We ran r2SCAN+rVV10 on RbLiNp2Te4 [Cmcm] and found that its E$_f$ is -1.36 eV atom⁻¹. When Mn$_2$AgS$_4$ [Fd$\bar{3}$m] is calculated with r²SCAN, the E$_f$ is -0.70 eV atom⁻¹. When NpBiLi$_2$Se$_4$ [P2/m] is calculated with r²SCAN, the E$_f$ is -1.28 eV atom⁻¹. We ran r2SCAN+rVV10 on BNH$_2$Br$_2$ [Cmc2$_1$] and found that its E$_f$ is -0.68 eV atom⁻¹. We ran r²SCAN on RhCr$_3$As$_4$ [P2/m] and found that its E$_f$ is -0.40 eV atom⁻¹. When SrZn5 [Cmcm] is calculated with r²SCAN, the E$_f$ is -0.26 eV atom⁻¹. We ran r²SCAN on PdMn$_4$Ti$_5$ [P4/mmm] and found that its E$_f$ is -0.24 eV atom⁻¹. We ran r²SCAN on Ba5Ru2O9(O2) [C2/c] and found that its E$_f$ is -2.27 eV atom⁻¹. We ran r²SCAN on barium gallate [C2] and found that its E$_f$ is -2.33 eV atom⁻¹. When Pt$_2$NiGe$_3$ [C2/m] is calculated with r²SCAN, the E$_f$ is -0.38 eV atom⁻¹. When In$_2$Y$_9$La [P4/mmm] is calculated with r²SCAN, the E$_f$ is -0.18 eV atom⁻¹. When Nb$_2$CaF$_{12}$ [C2] is calculated with r2SCAN+rVV10, the E$_f$ is -3.57 eV atom⁻¹. When CaAg2TeS4 [Imma] is calculated with r²SCAN, the E$_f$ is -0.58 eV atom⁻¹. When SnMn$_2$ [P6$_3$/mmc] is calculated with r²SCAN, the E$_f$ is -0.01 eV atom⁻¹. We ran r2SCAN+rVV10 on Tl$_2$NaRbI$_4$ [P2/m] and found that its E$_f$ is -1.12 eV atom⁻¹. When C9H14N4O3 [Pc] is calculated with r2SCAN+rVV10, the E$_f$ is -0.20 eV atom⁻¹.